- MnP-type NiSi (Pnma), (010) surface, 5.1 Å film: PBE E_surf 1.8 J/m^2
- BN, sheet: HSE06 CBM depth below vacuum 1.0 eV
- W-Co-Ir compound W2Co3Ir (#166): rVV10 (remark: doubtful: it includes the strain energy of another functional's geometry) ΔH_mix relative to WCo2 (Fd-3m) and WIr2 (Fd-3m) -63.95 meV/atom
- CdO (cadmium oxide) (#216), (110) slab, 3.5 Å slab: LDA ionisation energy 6.1 eV